Simulation summary

WC predicts that monoclinic ordered Hg₀.₅Zn₀.₅S₀.₇₅Se₀.₂₅(010) surface in Cm (6.0 Å thick) has an electron affinity of 3.71 eV.